When rhombohedral CdZnO2 [R-3m] is calculated with DFT-LDA (remark: doubtful: it includes the strain energy of another functional's geometry), the energy per atom referenced to the R3m structure is -3.92 meV per atom.
When tetragonal Zr2CN [P4/mmm] ([001] axis strained uniaxially by +1.5%) is calculated with GGA-PBE, the density of states within about 0.2 eV of the Fermi energy is 0.255 states/eV per atom, the Fermi velocity averaged over the Fermi surface is 7.971 10⁵ m/s, the strain energy E_s is 3.833 meV per atom and the stress along the uniaxial loading direction (positive for tension) is 6.383 GPa.
When hexagonal YHf2Zr [P-6m2] is calculated with GGA-PBEsol (remark: without LO-TO splitting), the highest-frequency Γ mode without LO–TO splitting is 156 cm-1.
When trigonal Co3Ni4Sn4 [P3m1] is calculated with DFT-LDA, the mean atomic volume is 13.6 Å3/atom.
When NaBaIn2GaP4 [P-42m] (-1.5% uniaxial strain along [001]) is calculated with PET-MAD-S 1.6 (machine-learned potential), the strain energy E_s is 0.701 meV per atom and the stress along the uniaxial loading direction (positive for tension) is -0.513 GPa.
When hexagonal AgIn [P-6m2] ([11-20] axis strained uniaxially by +2.25%) is calculated with r²SCAN, the density of states within about 0.2 eV of the Fermi energy is 0.279 states/eV per atom, the Fermi velocity averaged over the Fermi surface is 11.55 10⁵ m/s, the strain energy E_s is 2.274 meV per atom and the stress along the uniaxial loading direction (positive for tension) is 0.534 GPa.
When Cd5HgSe3Te3 [Cm] (+1% uniaxial strain along [100], other dimensions held) is calculated with GGA-PBEsol, the calculated band gap is 0.00 eV.
We ran GGA-PBE on trigonal GaAl2BBi4 [P3m1] and found that its lattice parameter along the a axis is 4.377 angstrom, its c-axis lattice parameter is 14.57 angstrom, its D_calc is 6.668 g/cm^3 and its mean NN distance is 2.641 angstrom.
When a sheet of PdTaNbS6 is calculated with SCAN, the density of states within about 0.2 eV of the Fermi energy is 0.115 states/eV per atom.
We ran PBE0@PBE on In5AlN6 [Cm] (remark: doubtful: the smearing may have much effect on the result) and found that its calculated band gap is 1.69 eV.
We ran PET-OMat-S (machine-learned potential) on ScInAl2N4 [Ama2] and found that its isotropic shear modulus μ (Hill approximation) is 74.62 GPa, its Young's modulus (Voigt–Reuss–Hill average) is 192.5 GPa, its highest zone-center phonon frequency of the computed cell is 697.4 cm-1, its relative energy E_rel (reference: I-4 ordering) is 24.68 meV per atom, its Hill-averaged Poisson ratio is 0.290 and its aggregate compressional wave velocity V_P is 7.607 km s⁻¹.
We ran PET-OMat-S (machine-learned potential) on CuPt-ordered AlGaAs2 and found that its bulk modulus B is 63 GPa.